Calculated properties

Calculations on the reaction 2 Ru(chd)(CO)3(g) + 3 SiH2I2(g) → Ru2Si3(s) + 2 chd(g) + 6 CO(g) + 3 H2(g) + 3 I2(g) (chd: 1,3-cyclohexadiene) with ωB97M-V with measured sublimation enthalpies and rev-vdW-DF2's formation energy of the solid (remark: this method missed its lab check) yield a heat of reaction at 298 K (ΔH) of 3.46 eV.
Calculations on a freestanding HfO2 membrane with (010) faces and 8 cation layers, derived from the polar oIII polymorph (Pca2_1) (P ∥ c, 2 H2O(ads) per face, 26 Å² cell) with r2SCAN+rVV10 (remark: not checked against measurements; sensitive to the arrangement of H) yield an absolute value of the vacuum-level discontinuity across the film of 0.00 eV and a change in ionization potential relative to the bare film (from the bulk VBM, averaged over both surfaces) of -0.56 eV.